DFT results

| Compound | Symmetry | Case | Method | Remark | Result |
|---|---|---|---|---|---|
| Sr3CaF8 | I4/mmm | Ag substituting for Ca, 1 in 4 | r²SCAN | - | lattice constant a 5.704 Å; lattice constant c 11.41 Å; mean distance from the doped site to its 8 nearest neighbours 2.412 Å; change in volume per atom -0.040 % |
| SrMgGe(001) | Pnma, #62 | film thickness 12.7 Å | HSE06 | - | calculated smallest direct gap 0.242 eV |
| Ru2Co3 | - | (001) surface slab, t_film ≈ 13 Å, surface ∥ parent {110}_cubic, outermost Ru → Ir | HSE06 | doubtful | work function 4.68 eV |
| MgRuO4(001) | P2/c, #13 | film thickness 10.1 Å | MACE-MPA-0 (machine-learned potential) | - | surface energy 0.73 J/m2 |
| Zr2RhNiCu2In2 | P-4m2, #115 | Ni_{Cu}^{0} (site 1 of 2), vs. pure elements, 32 atoms/cell | r²SCAN | - | defect formation energy -0.30 eV |
| TiPd4Al3 | R-3m, #166 | - | HSEsol | - | density of states within about 0.4 eV of the Fermi level 0.367 states/eV per atom |
| BaSr3Zn2 | P4mm, #99 | - | HSE06 | - | calculated band gap 0.00 eV |
| Sr2SnO4 | P42/ncm, #138 | Gd_{Sr}, 1/8 substitution | PBEsol | doubtful | net spin moment of the cell 6.785 μB; largest spin moment on one atom 6.787 μB |
| K2BaMo2O8 | R-3m, #166 | Ba_{K}^{0}, calculated in a cell of 26 atoms | AM05 | - | calculated widest gap near the Fermi level 4.143 eV; calculated gap between filled and empty levels 0.000 eV |
| TaNb3Ru4 | I4/mmm, #139 | - | MACE-MPA-0 (machine-learned potential) | - | shear modulus (Hill average) 60.29 GPa; Young's modulus (Hill average) 165.0 GPa; highest zone-centre vibration of the computed cell 215.1 cm⁻¹; Poisson's ratio (Hill average) 0.368; longitudinal speed of sound in a polycrystal 5.087 km/s; transverse speed of sound in a polycrystal 2.322 km/s |
| Ga2Te2S3 | C2/m, #12 | - | BEEF-vdW | - | volume 29.1 Å³/atom |
| V5Al2(100) | C2/m, #12 | film thickness 13.7 Å | PBEsol | - | surface energy 2.59 J/m2 |
| InGa4P2Sb3 | Cm | Pb substituting for Ga (next to 1 P and 3 Sb), 1 in 12 | PBEsol | - | density of states within about 0.4 eV of the Fermi level 0.155 states/eV per atom |
| anticotunnite Mg2Si(001) | - | film thickness 16.0 Å | EV93 | - | work function 3.32 eV |
| IrNiCu4 | P4/mmm, #123 | - | PBEsol | without LO-TO splitting | top optical phonon 274 cm-1 |
| HgBi2(10-10) | P-3m1, #164 | film thickness 7.8 Å | v2-sregTM | doubtful | density of states within about 0.2 eV of the Fermi level 0.502 states/eV per atom |